Calculated properties

[r2SCAN, harmonic] B2 PdIn: lowest Γ-point optical phonon frequency (r2SCAN, negative if imaginary) = 139 cm^-1, highest Γ-point phonon frequency without LO-TO splitting (r2SCAN) = 139 cm^-1, min. cell-doubling phonon freq. (r2SCAN, imaginary as negative) = 51 cm^-1, phonon ω_min (r2SCAN, negative if imaginary, else 0) = 0 cm^-1, r²SCAN maximum phonon frequency ω_max = 169 cm^-1, average phonon frequency (r2SCAN) = 103 cm^-1